Calculated properties

| formula | symmetry | system | functional | remark | result |
|---|---|---|---|---|---|
| tetragonal Ga₂ZnCu₉ | P4/mmm | Zn_Cu⁰ center (site 3 of 4), 48-atom simulation cell, with respect to the elemental phases | PET-OMat-S (machine-learned potential) | - | formation energy 0.12 eV |
| orthorhombic Hf₂PbBaO₆ | Amm2 | Baᵢ⁰ center, cell size N_atoms = 30 | HSE | - | calculated widest gap near the Fermi level 1.215 eV; calculated gap between filled and empty levels 0.957 eV |
| D03 Fe3Ga | Fm-3m | Cu substituting for Fe (next to 8 Fe), 1 in 24 | r²SCAN | doubtful | net spin moment of the cell 58.82 μB |
| Nb2Cr | I4/mmm | neutral H interstitial, 27-atom cell, Cr-rich | MACE-MPA-0 (machine-learned potential) | - | formation energy -0.19 eV |